HfPdAgAl (F-43m) (at 20 GPa) was studied in r²SCAN+SOC, where its volume equals 15.2 Å³/atom.